{"compound": "tetragonal WNb6", "space_group": "I4/mmm", "method": "PET-OMat-S (machine-learned potential)", "lowest Γ-point phonon frequency excluding acoustic modes (imaginary reported as negative) [cm⁻¹]": 34.40}
{"compound": "trigonal C6H16ClN", "space_group": "P31c", "system": "external pressure of 2 GPa", "method": "rVV10", "lowest Γ-point phonon frequency excluding acoustic modes (imaginary reported as negative) [cm⁻¹]": 57.13}
{"compound": "orthorhombic ordered Ir2Si0.5Ge0.5", "space_group": "Pmn21", "method": "PET-OMat-S (machine-learned potential)", "lowest Γ-point phonon frequency excluding acoustic modes (imaginary reported as negative) [cm⁻¹]": 80.44}
{"compound": "ErV2", "space_group": "P6/mmm", "method": "GGA-PBEsol", "lowest Γ-point phonon frequency excluding acoustic modes (imaginary reported as negative) [cm⁻¹]": -56.22}